Calculated properties

Crystal & Space group & Theory & Remark & Result \\
\hline
(100)-oriented Y$_2$CdS$_4$ thiospinel surface & - & r2SCAN meta-GGA & may be polar & surface energy 0.8 J/m² \\
rhombohedral La$_2$GaAlO$_6$ & R$\bar{3}$, no. 148 & r2SCAN meta-GGA & - & D$_{calc}$ 6.89 g/cm³; decomposition energy (negative if stable) 4 meV per atom; cohesive energy per atom 6.42 eV per atom \\